DFT results

compound & space group & functional & result & lab value \\
\hline
MoO2F2 & R32 & r2SCAN & crystal density 3.25 g/cc; formation energy ΔE$_{cp}$ relative to the most competing phases 31 meV per atom; cohesive energy per atom 5.01 eV atom⁻¹ & MoO2F2 (phase not stated): density = 3.49 g/cm³ (298 K) \\
HfTa$_{11}$C$_{6}$ & P-3m1 & r2SCAN & crystal density 14.83 g/cc; formation energy ΔE$_{cp}$ relative to the most competing phases 32 meV per atom; cohesive energy per atom 8.43 eV atom⁻¹; DOS at the Fermi level 0.27 per eV per atom & - \\
Cu$_{6}$Zn$_{2}$Al & Immm & r2SCAN & crystal density 8.18 g/cc; formation energy ΔE$_{cp}$ relative to the most competing phases 18 meV per atom; cohesive energy per atom 3.44 eV atom⁻¹; DOS at the Fermi level 0.27 per eV per atom & - \\
Sc$_{3}$Zr$_{3}$TaN$_{8}$ & P2/m & r2SCAN & crystal density 6.36 g/cc; formation energy ΔE$_{cp}$ relative to the most competing phases 54 meV per atom; cohesive energy per atom 6.90 eV atom⁻¹; DOS at the Fermi level 0.19 per eV per atom & - \\
MoAlP & Fdd2 & r2SCAN & crystal density 6.22 g/cc; formation energy ΔE$_{cp}$ relative to the most competing phases 194 meV per atom; cohesive energy per atom 4.61 eV atom⁻¹; DOS at the Fermi level 0.23 per eV per atom & - \\
Ti$_{4}$TaN$_{3}$ & R-3m & r2SCAN & crystal density 7.41 g/cc; formation energy ΔE$_{cp}$ relative to the most competing phases 34 meV per atom; cohesive energy per atom 6.65 eV atom⁻¹; DOS at the Fermi level 0.40 per eV per atom & - \\
LiBe$_{2}$AlS$_{4}$ & I-4 & r2SCAN & crystal density 2.24 g/cc; formation energy ΔE$_{cp}$ relative to the most competing phases 44 meV per atom; cohesive energy per atom 4.38 eV atom⁻¹ & - \\
CrIr$_{2}$V$_{3}$O$_{12}$ & Imm2 & r²SCAN+U & crystal density 5.97 g/cc; formation energy ΔE$_{cp}$ relative to the most competing phases 48 meV per atom & - \\
BaZn5 & P6/mmm & r2SCAN & crystal density 6.52 g/cc; formation energy ΔE$_{cp}$ relative to the most competing phases 80 meV per atom; cohesive energy per atom 1.74 eV atom⁻¹; DOS at the Fermi level 0.41 per eV per atom & - \\
SrAlSn & P-3m1 & r2SCAN & crystal density 4.39 g/cc; formation energy ΔE$_{cp}$ relative to the most competing phases 41 meV per atom; cohesive energy per atom 3.37 eV atom⁻¹; DOS at the Fermi level 0.36 per eV per atom & - \\
indium(III) selenide & P6$_{3}$mc & r2SCAN & crystal density 5.82 g/cc; formation energy ΔE$_{cp}$ relative to the most competing phases 34 meV per atom; cohesive energy per atom 3.13 eV atom⁻¹ & In2Se3 (phase not stated): cohesive energy = 3.05 eV per atom (heats of formation); In2Se3 (α): density = 5.77 g/cm³ (X-ray density) \\
Sc$_{2}$BiSe & P6$_{3}$/mmc & r2SCAN & crystal density 6.65 g/cc; formation energy ΔE$_{cp}$ relative to the most competing phases 28 meV per atom; cohesive energy per atom 4.53 eV atom⁻¹; DOS at the Fermi level 0.64 per eV per atom & - \\
Mg$_{5}$Hf$_{9}$N$_{14}$ & C2/m & r2SCAN & crystal density 10.15 g/cc; formation energy ΔE$_{cp}$ relative to the most competing phases 26 meV per atom; cohesive energy per atom 6.48 eV atom⁻¹; DOS at the Fermi level 0.17 per eV per atom & - \\
WRe$_{2}$ & P6$_{3}$/mmc & optB86b-vdW & crystal density 20.18 g/cc; formation energy ΔE$_{cp}$ relative to the most competing phases 168 meV per atom; DOS at the Fermi level 0.98 per eV per atom & - \\
InGa3N4 & P-43m & r2SCAN & crystal density 6.39 g/cc; formation energy ΔE$_{cp}$ relative to the most competing phases 55 meV per atom; cohesive energy per atom 4.22 eV atom⁻¹ & - \\
layered perovskite Sr$_{2}$MoO$_{4}$ & I4/mmm & r2SCAN & crystal density 5.61 g/cc; formation energy ΔE$_{cp}$ relative to the most competing phases -7 meV per atom; cohesive energy per atom 5.68 eV atom⁻¹; DOS at the Fermi level 0.14 per eV per atom & - \\
ordered Sn$_{0.75}$Ge$_{0.25}$ & P-4 & r2SCAN & crystal density 5.39 g/cc; formation energy ΔE$_{cp}$ relative to the most competing phases 47 meV per atom & - \\
AlIr$_{5}$V$_{6}$O$_{24}$ & C2/m & r²SCAN+U & crystal density 6.42 g/cc; formation energy ΔE$_{cp}$ relative to the most competing phases 60 meV per atom & - \\
Mg$_{6}$ZnBe$_{5}$Si$_{6}$O$_{24}$ & P1 & r2SCAN & crystal density 2.97 g/cc; formation energy ΔE$_{cp}$ relative to the most competing phases 39 meV per atom; cohesive energy per atom 5.95 eV atom⁻¹ & - \\
Bi$_{2}$Sn$_{2}$Te$_{3}$ & R-3m & r²SCAN+rVV10 & crystal density 7.57 g/cc; formation energy ΔE$_{cp}$ relative to the most competing phases 54 meV per atom; cohesive energy per atom 2.97 eV atom⁻¹; DOS at the Fermi level 0.64 per eV per atom & - \\
ReBe3 & Pm-3m & PBEsol & crystal density 9.31 g/cc; formation energy ΔE$_{cp}$ relative to the most competing phases 144 meV per atom; DOS at the Fermi level 0.38 per eV per atom & - \\
Re$_{3}$B & Cmcm & r2SCAN & crystal density 19.20 g/cc; formation energy ΔE$_{cp}$ relative to the most competing phases -25 meV per atom; cohesive energy per atom 7.43 eV atom⁻¹; DOS at the Fermi level 0.54 per eV per atom & density = 19.4 g/cm³ \\
Hf2Nb5Co & P4/mmm & r2SCAN & crystal density 10.18 g/cc; formation energy ΔE$_{cp}$ relative to the most competing phases 32 meV per atom; cohesive energy per atom 6.27 eV atom⁻¹; DOS at the Fermi level 1.17 per eV per atom & - \\
Ge$_{11}$S$_{14}$ & Amm2 & r²SCAN+D4 & crystal density 3.32 g/cc; formation energy ΔE$_{cp}$ relative to the most competing phases 31 meV per atom & - \\